amorphous oxide with a metal composition of In:Ga:Zn = 2:3:1, Ga atom (bonded to 4 O; 2.98 Å from the defect) at an O vacancy holding one H (charge +1; as H on metal; the missing O was bonded to 1 In, 2 Ga and 1 Zn; nearest metals Ga at 2.0 Å, Zn at 2.1 Å, In at 2.3 Å, Ga at 2.4 Å and Ga at 3.4 Å) / r2SCAN meta-GGA (remark: such values missed their lab check; a learned potential made the glass; includes a lasting rearrangement of the glass) / NQCC C_Q for Ga-71 -12.0 MHz / electric-field-gradient (EFG) asymmetry η 0.41
amorphous gallium-zinc oxide (1:2 Ga:Zn), Ga atom (bonded to 4 O at 1.84 to 1.91 Å), melt-quench model no. 6, without defects / r2SCAN with semicore states (remark: such values missed their lab check; a learned potential made the glass) / NQCC C_Q for Ga-71 16.2 MHz
amorphous gallium-zinc oxide (1:1 Ga:Zn), Ga atom (neighbours O at 1.84, 1.85 and 1.93 Å; H at 1.71 Å; nearest metal Ga at 2.86 Å; 1.71 Å from the defect) at an O vacancy holding two H (charge +2; as one H on metal and a hydroxyl; the missing O was bonded to 2 Ga and 1 Zn; nearest metals Ga at 1.9 Å, Ga at 1.9 Å, Ga at 3.5 Å, Zn at 3.8 Å and Ga at 3.8 Å) / LAK on r2SCAN geometries (remark: such values missed their lab check; a learned potential made the glass; includes a lasting rearrangement of the glass) / NQCC C_Q for Ga-71 -21.7 MHz / electric-field-gradient (EFG) asymmetry η 0.63
amorphous oxide with a metal composition of In:Ga:Zn = 1:4:1, Ga atom (bonded to 4 O; 3.72 Å from the defect) at an O vacancy holding one H (charge -1; as H on metal; the missing O was bonded to 1 In and 2 Ga; nearest metals In at 1.8 Å, Ga at 1.8 Å, Ga at 2.4 Å, Ga at 3.2 Å and Ga at 3.3 Å) / HSE06 on r2SCAN geometries (remark: such values missed their lab check; a learned potential made the glass; metals trap two of the electrons, and in HSE06 such forms are almost never as stable as charge +1) / NQCC C_Q for Ga-71 18.8 MHz
amorphous indium-gallium oxide (1:2 In:Ga), Ga atom (bonded to 5 O; 3.42 Å from the defect) at an O vacancy holding two H (charge 0; as two H on metals; the missing O was bonded to 3 Ga; nearest metals Ga at 1.9 Å, Ga at 2.3 Å, Ga at 2.7 Å, Ga at 3.0 Å and Ga at 3.3 Å) / LAK on r2SCAN geometries (remark: such values missed their lab check; a learned potential made the glass; includes a lasting rearrangement of the glass) / NQCC C_Q for Ga-71 9.3 MHz
amorphous oxide with a metal composition of In:Ga:Zn = 3:1:1, Ga atom (bonded to 4 O; 2.91 Å from the defect) at interstitial H (charge +1; as a hydroxyl; nearest metals In at 2.6 Å, Ga at 2.7 Å, In at 2.7 Å, In at 2.8 Å and In at 2.8 Å) / r2SCAN meta-GGA (remark: such values missed their lab check; a learned potential made the glass; the sign means little, as η is near 1) / NQCC C_Q for Ga-71 14.5 MHz / electric-field-gradient (EFG) asymmetry η 0.98
amorphous Ga2O3, Ga atom (bonded to 5 O; 2.48 Å from the defect) at interstitial H (charge +1; as a hydroxyl; nearest metals Ga at 2.5 Å, Ga at 2.5 Å, Ga at 2.8 Å, Ga at 2.9 Å and Ga at 3.2 Å) / HSE06 on r2SCAN geometries (remark: such values missed their lab check; a learned potential made the glass; includes a lasting rearrangement of the glass) / NQCC C_Q for Ga-71 -9.7 MHz
amorphous indium-gallium oxide (1:5 In:Ga), Ga atom (bonded to 4 O; 2.31 Å from the defect) at interstitial H (charge -1; as a hydroxyl; nearest metals Ga at 2.3 Å, Ga at 2.6 Å, In at 2.7 Å, Ga at 2.8 Å and Ga at 3.1 Å) / LAK on r2SCAN geometries (remark: such values missed their lab check; a learned potential made the glass; metals trap two of the electrons, and in HSE06 such forms are almost never as stable as charge +1) / NQCC C_Q for Ga-71 16.6 MHz
amorphous gallium-zinc oxide (2:1 Ga:Zn), Ga atom (bonded to 4 O; to 5 O without the defect; 2.21 Å from the defect) at an O vacancy (charge +2; the missing O was bonded to 2 Ga and 1 Zn; nearest metals Ga at 1.9 Å, Ga at 2.2 Å, Zn at 2.5 Å, Ga at 3.4 Å and Ga at 3.5 Å) / r2SCAN meta-GGA (remark: such values missed their lab check; a learned potential made the glass; the sign means little, as η is near 1) / NQCC C_Q for Ga-71 19.8 MHz / electric-field-gradient (EFG) asymmetry η 0.92
amorphous Ga-Zn oxide (Ga:Zn = 5:1), Ga atom (bonded to 4 O at 1.81 to 1.86 Å) (the higher in coupling of 2 such), defect-free, quenched sample 5 / r2SCAN with semicore states (remark: such values missed their lab check; a learned potential made the glass) / NQCC C_Q for Ga-71 17.5 MHz
amorphous oxide with a metal composition of In:Ga:Zn = 1:2:1, Ga atom (bonded to 4 O at 1.81 to 1.88 Å) (the highest in coupling of 3 such), melt-quench model no. 6, without defects / LAK on r2SCAN geometries (remark: such values missed their lab check; a learned potential made the glass) / NQCC C_Q for Ga-71 20.8 MHz
amorphous In-Ga oxide (In:Ga = 1:1), Ga atom (bonded to 4 O; 3.91 Å from the defect) at an O vacancy holding one H (charge -1; as H on metal; the missing O was bonded to 4 In; nearest metals In at 2.0 Å, In at 2.1 Å, In at 2.3 Å, In at 2.4 Å and In at 3.8 Å) / r2SCAN meta-GGA (remark: such values missed their lab check; a learned potential made the glass; it may ionize in a larger cell; metals trap two of the electrons, and in HSE06 such forms are almost never as stable as charge +1) / NQCC C_Q for Ga-71 -9.4 MHz / electric-field-gradient (EFG) asymmetry η 0.43
amorphous oxide with a metal composition of In:Ga:Zn = 1:3:6, Ga atom (bonded to 4 O; 2.63 Å from the defect) at interstitial H (charge -1; as a hydroxyl; nearest metals Zn at 2.4 Å, Zn at 2.4 Å, Ga at 2.6 Å, In at 2.7 Å and Ga at 3.0 Å) / LAK on r2SCAN geometries (remark: such values missed their lab check; a learned potential made the glass; metals trap two of the electrons, and in HSE06 such forms are almost never as stable as charge +1; includes a lasting rearrangement of the glass) / NQCC C_Q for Ga-71 -6.1 MHz